DFT results

r2SCAN gives a (0001) slab of magnetoplumbite-type Al12O19Sr (remark: may be polar) an E_surf of 1.8 J/m2.
r2SCAN gives a (0001) slab of rhombohedral Cr2MnTe6V (space group R-3) an E_surf of 0.5 J/m2.
r2SCAN+rVV10 gives a (310) slab of cubic BrInPb3Se3 (space group Pm-3m) an E_surf of 0.3 J/m2.
r2SCAN gives a (110) slab of orthorhombic Al2Hf3SiTa2 (space group Cmcm) an E_surf of 2.3 J/m2.
r2SCAN gives a (041) slab of orthorhombic Fe2Mn (space group Cmcm) an E_surf of 2.1 J/m2.
PBEsol predicts that a (111) slab of tetragonal LaN2Ti (space group P4/nmm) has an E_surf of 1.4 J/m2.
PBEsol gives a (2-1-13) slab of rhombohedral AlCu3Ga4N4V12 (space group R3) an E_surf of 2.8 J/m2.
r2SCAN gives the (20-21) surface of FeCoP (space group P-62m) an E_surf of 1.8 J/m2.
r2SCAN predicts that the (0001) surface of FeInO3 (space group R32) has an E_surf of 1.2 J/m2.
r2SCAN gives a (100) slab of cubic CCoCr3GeNi (space group F-43m) an E_surf of 2.5 J/m2.
r2SCAN gives the (101) surface of La2FeTiPN3 (space group P4/nmm) an E_surf of 1.3 J/m2.
r2SCAN predicts that a (210) slab of monoclinic AlFe (space group P21/m) has an E_surf of 1.8 J/m2.
r2SCAN+rVV10 predicts that a (010) slab of orthorhombic HfLi2O6Te (space group Pnn2) has an E_surf of 1.4 J/m2.
r2SCAN+U gives the (011) surface of Rb7Cu6O13 (space group Cmcm) an E_surf of 0.2 J/m2.
r2SCAN+D4 predicts that the (21-30) surface of VZn2 (space group P6/mmm) has an E_surf of 1.8 J/m2.
r2SCAN gives a (110) slab of monoclinic Cs2NbS5V (space group Cm) an E_surf of 0.2 J/m2.
r2SCAN gives a (106) slab of tetragonal CuHg2Pd2Pt (space group P4mm) an E_surf of 1.1 J/m2.
r2SCAN predicts that the (111) surface of Fe5Si3 (space group P4/mmm) has an E_surf of 1.8 J/m2.
r2SCAN gives a (112) slab of tetragonal RhV (space group I41/amd) an E_surf of 2.2 J/m2.
r2SCAN gives a (001) slab of orthorhombic IrNa2O4 (space group Pbca) an E_surf of 0.4 J/m2.
r2SCAN gives the (221) surface of Co3MoN4 (space group P-43m) an E_surf of 1.5 J/m2.
r2SCAN gives a (110) slab of cubic B6Mn22Pd (space group Fm-3m) an E_surf of 2.1 J/m2.
PBEsol predicts that a (112) slab of monoclinic Co4CrSi4Ti3 (space group Pm) has an E_surf of 2.6 J/m2.
PBEsol predicts that the (101) surface of TaCoAs2 (space group Pnma) (no spin) has an E_surf of 0.9 J/m2.